Computed values

With r2SCAN+rVV10, we obtain for the etch step *Al + *NH + HF(g) + HF(g) → *Al-F + *NH-H + HF(g) (HF splitting its H-F bond over Al and NH, with a second HF as the proton's relay) on (OH + H)/AlN(10-10) (1 OH per top Al site, 1 H per top N site) (supercell cross-section 0.93 nm²) (remark: not checked against measurements; the surface is metastable, as it has a lower form) a co-adsorption energy of the two reactant molecules (negative if bound) of -1.62 eV.
Calculations on the etch step (*O)SiF3 + HF(g) + HF(g) → *OH + HF(g) + SiF4(g) (HF breaking the last Si-O back bond, with a second HF as the proton's relay; once the site has reacted with 2 HF) on a-SiO2 with a free-OH surface coverage of 1.4 groups/nm² (scission of the 1.59 Å bond at the Si with starting bonds Si-F 1.56, 1.57, 1.58 Å and Si-O 1.59 Å, in-plane cell area 1.45 nm²) with RPBE//r2SCAN+rVV10 (remark: not checked against measurements; one patch of a glass that a learned potential made; one site of one small amorphous model; the surface is metastable, as it has a lower form) yield a co-adsorption energy of the two reactant molecules (negative if bound) of -0.48 eV, a ΣE(isolated products) − ΣE(isolated reactants) of -0.42 eV, a ΔE_rxn (separated reactants → separated products, best site found) of -0.47 eV, an energy of the adsorbed products relative to the separated reactants of -0.40 eV and an energy to remove the two co-adsorbed product molecules to the gas phase of -0.02 eV.
With r2SCAN+rVV10, we obtain for the etch step (*Ge)2(*GeH)Ge(OH) + HF(g) + H2O(g) → (*Ge)(*GeH)GeF(OH) + *GeH + H2O(g) (HF breaking the Ge-Ge back bond, with H2O as the proton's relay) on OH/H-terminated Ge(100)-(2×1) (one of each per dimer, all OH on one side of the row) (reacting Ge with initial Ge–O 1.80 Å and Ge–Ge 2.44, 2.45, 2.52 Å, 2.44 Å bond cleaved, 1.28 nm² supercell) (remark: not checked against measurements) a co-adsorption energy of the two reactant molecules (negative if bound) of -1.62 eV, a ΣE(isolated products) − ΣE(isolated reactants) of -0.13 eV, a ΔE_rxn (separated reactants → separated products, best site found) of -0.19 eV, an energy of the adsorbed products relative to the separated reactants of -0.74 eV and an energy required to desorb the volatile reaction product of 0.61 eV.
With r2SCAN+rVV10, we obtain for the etch step (*N)2(*NH)Ge(NH2) + HF(g) + H2O(g) → (*N)2(*NH)GeF + H2O(g) + NH3(g) (HF replacing NH2, with H2O as the proton's relay; Ge in place of the reacting Si atom) on β-Si3N4(0001) with 6.0 NH2 and 6.0 NH per nm² (1.50 nm² cell) (remark: not checked against measurements) a co-adsorption energy of the two reactant molecules (negative if bound) of -1.57 eV.
With rev-vdW-DF2//r2SCAN+rVV10, we obtain for the etch step *InF2 + *O + HF(g) + H2O(g) → *InF2-F + *O-H + H2O(g) (HF splitting its H-F bond over InF2 and O, with H2O as the proton's relay) on fluorinated bixbyite In2O3(111), with 3.4 bridging F per nm² (1.78 nm² cell) (remark: not checked against measurements) a co-adsorption energy of the two reactant molecules (negative if bound) of -1.45 eV, a ΣE(isolated products) − ΣE(isolated reactants) of -0.85 eV, an energy of the adsorbed products relative to the separated reactants of -1.43 eV and an energy required to desorb the volatile reaction product of 0.58 eV.
With r2SCAN+rVV10, we obtain for the etch step (*Ge)2(*GeH)Si(OH) + HF(g) + H2O(g) → (*Ge)(*GeH)SiF(OH) + *GeH + H2O(g) (HF breaking the Si-Ge back bond, with H2O as the proton's relay) on Si0.5Ge0.5(100) fully covered by OH–Si–Ge–H dimers, with the adsorbates on alternating sides of the row (Si site with initial bond lengths Si-O 1.66 Å and Si-Ge 2.39, 2.39, 2.46 Å, breaking the 2.39 Å bond, 1.22 nm² cell) (remark: not checked against measurements; one random arrangement of the alloy) a co-adsorption energy of the two reactant molecules (negative if bound) of -1.32 eV, a ΣE(isolated products) − ΣE(isolated reactants) of -0.74 eV, a ΔE_rxn (separated reactants → separated products, best site found) of -0.89 eV and an energy of the adsorbed products relative to the separated reactants of -1.34 eV.